Calculated properties

1. SnSi5 (I-4m2): WC V/N 22.1 Å^3/atom
2. ordered Hf0.25Zr0.75O2 (Pmm2), +2% equibiaxial strain in (001): PBE (remark: doubtful) direction-averaged hole mass mh (harmonic mean) 1.423 m_e
3. ordered Ga0.5Al0.5N (P3m1), biaxially strained by +2% in the (11-20) plane, cell otherwise fixed: GW (G0W0@PBE) theoretical Eg^dir 3.845 eV
4. KLiBi2O6 (R3), in the unit cell of KLiNb2O6: PBEsol (remark: doubtful) direction-averaged hole mass mh (harmonic mean) 2.415 m_e
5. SiZrO4 (P-4m2): PBE theoretical Eg^dir 2.324 eV
6. Cu3Fe2CoO6 (C2/m): PBE+U V/N 10.5 Å^3/atom
7. NbSeTe, sheet, +1% biaxial strain in its plane: r2SCAN electron work function 5.34 eV
8. NaGaSSe, sheet: PET-MAD-S 1.6 (machine-learned potential) average two-dimensional elastic modulus E2D 18.62 N/m